First-principles data

Within HSE06 (relaxed in HSE06), interstitial H in amorphous InGaZnO4 of low density (4.75 g/cm³) (168-atom sample no. 5) (remark: a learned potential made the glass; the activation energy is too high, to judge by measurements) is found to have an effective long-range hopping barrier with the deepest site as energy zero, charge +1 of 1.59 eV.